Calculated properties

HSE06 hybrid DFT gives Mg_Al–Zr_Al in w-AlN (charge +1, spin 1/2, about Cs symmetry, nucleus: Al with 4 N at 1.89 to 1.90 Å, 2.85 Å from the atom with the most spin) a ²⁷Al quadrupolar coupling constant of 1.20 MHz, an asymmetry of the EFG tensor of 0.03, a net spin within the atom's Voronoi cell of -0.005 electrons, a s-projected spin magnetization within the atom's PAW sphere of 0.001 electrons, a p-orbital spin population in the atom's PAW sphere of -0.002 electrons and an integrated d spin density inside the atomic PAW sphere of -0.001 electrons.

PBEsol on r2SCAN geometries predicts that Ni on Si's site in NbSi2 (P6222) (remark: not checked against measurements) has a Ni impurity formation energy, referenced to bulk Ni and bulk Si of 1.08 eV.

optB88-vdW//rev-vdW-DF2 gives the reaction HCOOH* → COOH* + H* on Ru(10-15) precovered with 2.2 tmm per nm² (1.35 nm² cell, tmm: trimethylenemethane) (remark: the same calculation in rev-vdW-DF2 missed its lab check on clean surfaces' barriers; the layer rearranges into a lower form than its reference; the layer has a lower arrangement that the search missed; the barrier may be too high, as the path starts above the reactants' lowest state; counts from the reactant's rearranged layer; the top may be too high, as its layer is in a higher form than the reactant's; the search may have missed a lower arrangement of the layer) an ETS − E(separately adsorbed products) of 1.09 eV.

HSE06 hybrid DFT gives N on S's site in 2H-WS2 (P63/mmc) (net spin 1 μB at charge 0 and 0 μB at charge -1) (remark: such values missed their lab check) a relaxation energy in charge state 0, from the equilibrium geometry of charge state -1 of 0.02 eV, a S (q = 0, from the q = -1 geometry) of 0.80, a ħω_eff, charge state q = 0, along the 0/-1 configuration coordinate of 24 meV, a relaxation energy in charge state -1, from the equilibrium geometry of charge state 0 of 0.02 eV, a S (q = -1, from the q = 0 geometry) of 0.84 and a ħω_eff, charge state q = -1, along the 0/-1 configuration coordinate of 25 meV.

ωB97M-V/C-PCM//B3LYP-D4 predicts that the aqueous cleavage of the Si-O bond of SiF-O at a corner of the cube Si8O12, whose other corners bear H (a cluster model of SiO2) by HF2⁻ (extra explicit waters: 3, etchant: 1 M, mechanism: associative) (remark: this method missed its lab check) has an activation free energy at 25 °C (largest rise from the reactants or any earlier minimum) of 49.4 kJ mol⁻¹ and a log10 of the reaction rate per bond in 1/s from the Eyring equation at 25 °C with 1 M etchant of 4.1.

r2SCAN with a full core hole gives an O atom (neighbours Ga at 1.83 Å (which has 4 O), Zn at 2.06 Å (4 O), In at 2.14 Å (5 O), Zn at 2.16 Å (5 O); 2.58 Å from the defect) at an O vacancy (charge +2; the missing O was bonded to 2 In and 1 Ga; nearest metals In at 2.2 Å, Ga at 2.3 Å, In at 2.6 Å, In at 3.0 Å and Ga at 3.4 Å) in amorphous multicomponent oxide with In, Ga and Zn cations in a mole ratio of 3:2:1 (convolved with a 1 eV broadening function, energies calibrated on the observed peak of ZnO) (remark: such values missed their lab check; a learned potential made the glass) an onset energy of the oxygen K-edge NEXAFS spectrum at the 0.25 Mb level of 532.00 eV, a centroid energy of the O K-edge absorption spectrum between 528 and 548 eV of 538.49 eV and an O K-edge absorption peak energy (single peak) of 537.2 eV.

HSE06 hybrid DFT predicts that Si on Hf's site next to a vacancy of O in monoclinic HfO2 (P21/c) (on the O site with 3 Hf neighbours at a mean 2.08 Å, net spin 0 μB at charge +2 and 1 μB at charge +1) (remark: one charge is never the lowest (negative U); such energies were too low in their lab check) has a vertical photoluminescence energy for electron capture at charge +2 of 0.16 eV and a vertical electron photoionization energy of the defect in charge state +1 of 2.88 eV.

PBEsol on HSE06 geometries gives Sc on Si's site next to interstitial F in 4H-SiC (P63mc) (4H polytype, charge -1, spin 1/2, on the quasi-cubic site of Si, about C1 symmetry, nucleus: F with 3 Si at 1.88 to 2.14 Å and 1 Sc at 2.11 Å, part of the defect, 2.21 Å from the atom with the most spin) (remark: this charge is never the stable one) a net spin within the atom's Voronoi cell of 0.022 electrons.

r2SCAN+rVV10 gives the reaction Ge-Se + NH3 → Ge-NH2 + H-Se of one molecule with one Ge-Se bond in a-GeSe (at one typical 2.4 Å bond of the attacked GeSe4 unit, leaving Se shared by 2 Ge with a bond angle of 98°, product-state values) (remark: a learned potential made the glass) a Bader charge on Ge at the site of attack of 1.25 e, a q_Bader(leaving Se) of -0.22 e, an atoms-in-molecules (AIM) net charge of the molecule's nitrogen of -1.33 e and a Bader charge on the transferred H atom of -0.06 e.

r2SCAN+rVV10//rev-vdW-DF2 gives CH3CH(CH3)NCHCH/NiAl(100) (Al-terminated) (remark: the same calculation in rev-vdW-DF2 missed its lab check) a formation energy taking CH4(g), NH3(g) and H2(g) as reference states of 2.96 eV.

r2SCAN+rVV10 + transition-state theory with a kT/h prefactor predicts that an ordinary near-interface As–As bond in Al2O3/GaAs(001) (As-terminated substrate) (1.0 Å into the GaAs from interface 1, the upper As-terminated (001) face of GaAs against Al2O3, total charge 0, reaction: As-As + NH3 → As-NH2 + H-As) (remark: one path at one site in one model; not checked against measurements) has a log₁₀ of the forward reaction rate (s⁻¹) including zero-point energy at 125 °C of -10.1 and a log₁₀ of the forward reaction rate (s⁻¹) including zero-point energy at 400 °C of -0.4.

RPBE//r2SCAN+rVV10 gives the reaction N-H* + Al(OiPr)3 → N-Al(OiPr)2* + iPrOH (first ligand exchange) on β-Si3N4(0001) terminated with 6.0 NH2 and 6.0 NH groups per nm² (calculated in a cell of 1.50 square nanometers) (remark: not checked against measurements) an adsorption energy E_ads of the reactant (negative = exothermic) of -0.56 eV, an E(separated products) − E(separated reactants) of 0.59 eV, a reaction energy at the best site found, after byproduct desorption and relative to the separated reactants of 0.36 eV, a net energy change for adsorption plus surface reaction, starting from separated reactants and excluding product desorption of 0.26 eV and a desorption energy E_des of the gaseous product of 0.33 eV.

HSE06 on r2SCAN geometries predicts that a Ga atom (bonded to 4 O; 3.59 Å from the defect) at interstitial H (charge -1; as H on metal; nearest metals Zn at 1.7 Å, Ga at 1.7 Å, Zn at 2.5 Å, Ga at 2.9 Å and Ga at 3.1 Å) in amorphous GaZnO_x (Ga/Zn = 5/1) (remark: such values missed their lab check; a learned potential made the glass; usually not the lowest form at this charge) has a NQCC C_Q for Ga-71 of 20.6 MHz.

HSE06 hybrid DFT gives a near-interface V_O–F defect in the o-Hf0.5Zr0.5O2(100)/a-Al2O3 stack (0.0 angstroms inside the Al2O3 (amorphous) from interface 1) (remark: one site in one model; a lower structure may be missing; not checked against measurements) a binding energy (positive if bound) relative to interstitial F 6.0 Å into the orthorhombic Hf0.5Zr0.5O2 (Fermi level at the VBM of orthorhombic Hf0.5Zr0.5O2) of 3.09 eV and a binding energy (positive if bound) relative to interstitial F 6.0 Å into the orthorhombic Hf0.5Zr0.5O2 (Fermi level at mid-gap of orthorhombic Hf0.5Zr0.5O2) of 3.09 eV.

r2SCAN meta-GGA gives La_Hf–Ta_Hf in HfZrO4 (Pc) (polar orthorhombic phase, Hf and Zr in alternate (001) planes, charge -2, atom: O with 1 Ta at 2.06 Å, 2 Zr at 2.09 to 2.33 Å, 1 La at 2.29 Å and 2 O at 2.36 to 2.40 Å, 2.1 Å from the defect) (remark: the ground state's spin is unsure) a net Bader charge on O in the ground state of -1.31 e and a Bader charge difference Δq of O (defective minus pristine crystal) of 0.01 e.

PBEsol on r2SCAN geometries gives the recoil ejection of F from the surface of tungsten (110) (clean starting surface, added fluorine coverage 21.2 nm⁻²) (primary knock-on atom F in the topmost position, 1 F–W bond to the slab, directed along the normal toward vacuum, 0.85 nm² cell, 0 K) (remark: the same calculation in r2SCAN missed its lab check on differences between elements' cohesive energies) a neutral F removal energy at frozen geometry of 6.87 eV.

r2SCAN meta-GGA gives an O atom (bonded to 1 In and 2 Ga; 1.92 Å from the defect) at an O vacancy (charge +2; the missing O was bonded to 2 In and 1 Ga; nearest metals Ga at 2.0 Å, In at 2.3 Å, In at 2.6 Å, Ga at 2.9 Å and Ga at 3.7 Å) in amorphous InGaO_x (In/Ga = 2/1) (remark: not checked against measurements; a learned potential made the glass; without the cell's charged background, about 0.2 eV higher per unit of positive charge; with the core hole its sign may differ) a ΔEB(O 1s, initial state) with respect to the pristine-film O average of 0.43 eV and an O 1s binding energy shift in the initial-state approximation, relative to the same atom without the defect of 0.79 eV.

optB88-vdW//rev-vdW-DF2 gives *CH3CH2O → *CH3CHO + *H over Pt(111) (remark: not checked against measurements) a reaction energy at infinite separation of the adsorbed species of -0.30 eV.

PBEsol on r2SCAN+rVV10 geometries gives an unsupported (0001) nanosheet of 6 cation layers taken from the wurtzite polymorph of GaN (P6_3mc) (cell: 2×2, cell area: 35 Å², adsorbates per cell: 2 × (F⁻ on positive face + H⁺ on negative face)) (remark: not checked against measurements; unsure, as the film's gap is nearly or fully closed in r2SCAN+rVV10; includes the effect of the field from its faces' net charge) a slab energy in excess of the bulk crystal and free HF at 0 K, divided by the total area of both surfaces of 0.914 J/m², an energy relative to bulk wurtzite (P63mc) and isolated HF at 0 K of 167.0 meV per cation and a ΔE per surface charge pair added by HF uptake, vs. the bare slab (negative if favorable) of -4.759 eV.

r2SCAN+rVV10 predicts that the etch step (*Ge)3GeCl + F(g) → (*Ge)2GeClF + *Ge• (F• breaking the Ge-Ge back bond) on Ge(111) surface with each topmost Ge atom bonded to one Cl atom (computational cell spanning 1.25 nm² in the surface plane) has a ΔZPE of reaction, from isolated reactants to product of 0.04 eV.

PBE0-D3(BJ)/SMD//B3LYP-D4 with no outer waters gives the aqueous-phase complexation reaction Zr(OH)4(H2O)2 + C3H7NO3 ⇌ Zr(C3H6NO3)(OH)3(H2O) + 2 H2O (ligand, in any protonation state: L-serinate) (remark: not checked against measurements, and ωB97M-V/SMD's mean absolute error on binding constants is 9.3 log units) a logarithm of the equilibrium constant (log_10 K) at 25 °C of 7.0.

rev-vdW-DF2//r2SCAN+rVV10 predicts that the etch step (*Si)(*SiH)2Si• + C2F6(g) → (*Si)(*SiH)2SiF + CF3(CF2)(g) (the dangling bond taking F from C2F6) on Si(110) surface with each topmost Si atom bonded to one H atom (computational cell spanning 1.25 nm² in the surface plane) (remark: r2SCAN+rVV10 missed its lab check on barriers; semilocal DFT tends to lower or remove radicals' barriers) has a ΔE‡ relative to the adsorbed reactants of 0.87 eV, a relative TS energy (separated reactants = 0) of 0.70 eV, a reverse activation energy relative to the adsorbed products of 1.34 eV and an overall energy barrier (largest increase from any state to a subsequent one, including desorption) of 0.87 eV.

transition-state theory with Eckart tunneling on ωB97M-V//ωB97X-D3(BJ) predicts that the gas-phase ligand exchange Ru(CH2CHCH2)2(cod) + AlCl3 → Ru(CH2CHCH2)(cod)Cl + Al(CH2CHCH2)Cl2 (cod: 1,5-cyclooctadiene) (remark: not checked against measurements; in ωB97M-V at 300 °C it's limited by the products' separation, so only an upper bound) has a log10 k_HPL at 100 °C (k in cm³/molecule/s) of -24.3, a log10 k_HPL at 200 °C (k in cm³/molecule/s) of -20.5, a log10 k_HPL at 300 °C (k in cm³/molecule/s) of -18.1 and a log10 k_HPL at 400 °C (k in cm³/molecule/s) of -16.6.

one-shot HSE06 on r2SCAN+rVV10 orbitals and geometries predicts that a freestanding (100)-oriented ZrO2 thin film 6 cation layers thick, cut from the ferroelectric orthorhombic Pca2_1 phase (Ps ∥ c, clean 1×2 surface supercell, 2 Lu_Zr and 1 V_O per 51 Å² cell, placed in the central layers) (remark: not checked against measurements; the doped film is only metastable; includes a rearrangement of a face) has a Lu incorporation energy from bixbyite Lu2O3 with monoclinic ZrO2 formed of 0.538 eV per Lu.

harmonic transition-state theory on r2SCAN+rVV10//rev-vdW-DF2 gives the reaction Al(dmap)Cl2* → AlCl2* + dmap* on Al/Cu-terminated η2-CuAl(001) (axes b < c < a) (dmap: 1-dimethylamino-2-propoxide) (remark: the same calculation in rev-vdW-DF2 missed its lab check on barriers; the surface itself rearranges; DFT didn't follow the whole path) a log10 kf(200 °C) in s⁻¹ of 0.4, a log10 kf(300 °C) in s⁻¹ of 2.7, a log10 kf(400 °C) in s⁻¹ of 4.2, a log10 of the site-normalized backward rate constant in s⁻¹ at unit coverages, 300 °C of 7.3 and a log10 of the reactive sticking coefficient at 300 °C of 0.0.

ωB97M-V//ωB97X-D3(BJ) gives the gas-phase dissociative ionization e⁻ + ZrPh(OMe)3 → Zr(OMe)3⁺ + Ph + 2 e⁻ (remark: not checked against measurements) a reaction threshold energy from thermochemistry at 0 K of 9.41 eV.

r2SCAN+rVV10 gives the band of the symmetric C-H stretch of CH3 bonded to O (3 modes per cell) at the reacting site before the step O-Hf(OMe)3* + H2S → O-Hf(OMe)2(SH)* + MeOH (earlier: Hf(OMe)4 monomer binds at O-H and loses OMe as MeOH) on α-cristobalite SiO2(101) surface with 4.9 single silanol groups per nm² (cell covering 1.6 square nanometres) (remark: such values missed their lab check in r2SCAN+rVV10) a harmonic vibrational frequency of the band's lowest mode of 2985 cm^-1 and a position of the band's highest-lying mode in the harmonic approximation of 2991 cm^-1.

harmonic transition-state theory on rev-vdW-DF2 predicts that the reaction MoH2(EtCp)2* → MoH(EtCp)2* + H* on Mo(110) precovered with 9.1 CO per nm² (1.75 nm² of surface per periodic cell) (remark: this method missed its lab check on clean surfaces' barriers; may be too fast, as any rise to the separated fragments isn't counted) has a base-10 logarithm of the reaction probability per incident gas molecule at 300 °C, if not blocked by the layer of 0.0.

HSE06 hybrid DFT predicts that In_Zn–N_O in wurtzite ZnO (lowest formation energy configuration for each q) (remark: its two charges lie on unlike sites or axes; not checked against measurements) has a thermodynamic transition level ε(+1/0) relative to the valence band maximum at a hydrostatic volumetric strain of -1.5% of 0.581 eV, a thermodynamic transition level ε(+1/0) relative to the valence band maximum at a hydrostatic volumetric strain of +1.5% of 0.639 eV, a Fermi level above EV at which the stable charge state changes between +1 and 0, with +2% biaxial strain in the (001) plane of 0.769 eV, a Fermi level above EV at which the stable charge state changes between +1 and 0, for the lowest-energy defect orientation at -1% strain under uniaxial stress along [100] of 0.573 eV and a Fermi level above EV at which the stable charge state changes between +1 and 0, for the lowest-energy defect orientation at +1% strain under uniaxial stress along [100] of 0.619 eV.

r2SCAN on PBEsol geometries gives randomly placed Ru atoms on Cu sites in tetragonal CuAl2 (I4/mcm) (36% of Cu sites, equivalent to 11.9 per 100 total lattice sites) an approximate Cu share of the projected DOS at the Fermi level of 23 %, an approximate Al share of the projected DOS at the Fermi level of 30 % and an approximate Ru share of the projected DOS at the Fermi level of 47 %.

LAK on r2SCAN geometries predicts that an O atom (bonded to 4 In at 2.07 to 2.41 Å) in amorphous multicomponent oxide with In, Ga and Zn cations in a mole ratio of 4:1:1 (undefected host, quenched structure no. 7) (remark: such values missed their lab check; a learned potential made the glass) has a C_Q(¹⁷O) of 2.22 MHz.

r2SCAN+rVV10 predicts that wurtzite AlN with Si on 4.17% of the cation sites and C on 4.17% of the anion sites (stress-free, one quasi-random Al46Si2C2N46 cell, uniform polarization reversal through the layered hexagonal structure) has a V‡ per cation site of 19.51 Å3, a c/a ratio at the saddle point of 1.288 and a calculated band gap Eg (at the transition state) of 3.8 eV.